1. Ni5Te8 in P-3m1, +1.6% biaxial strain in the (11-20) plane: PET-OMat-S (machine-learned potential) mean atomic volume 22.0 A^3/atom
2. Nd2Mn5B4 in Pbam: PBE mean atomic volume 12.0 A^3/atom
3. Cs2GeI6 in Fm-3m, -1.2% uniaxial strain along [110]: SevenNet-0 (machine-learned potential) mean atomic volume 45.3 A^3/atom
4. WMo2ReS8 in Cm, -1.5% uniaxial strain along [010]: r2SCAN+D3(BJ) mean atomic volume 17.7 A^3/atom